Calculated properties

Compound	Symmetry	Theory	Electron DOS mass m_de [m_0]	Conduction-band effective DOS at 300 K [cm^-3]	E(next same-spin CB) − E(lowest CB) [eV]	ΔE from CBM to opposite-spin CBM [eV]	m_h [m_0]	m_h* (DOS) [m_0]
inverse spinel nickel ferrite	Imma, orthorhombic	r²SCAN+U	2.5	9.9e+19	0.33	0.67	1.7	1.1